Ba6IrAg2Au (P21/c, #14), 197Au Mössbauer spectrum by r²SCAN => nuclear quadrupole splitting of Au 0.53 mm/s, zz component of the Au electric-field-gradient tensor in its principal axis system 4.33 ×10²¹ V/m², gold electric field gradient (EFG) asymmetry parameter 1